Calculated properties

[PET-OMAD-S (machine-learned potential)] Hf2Ge2SeS (P4mm): energy of formation = -1.09 eV/atom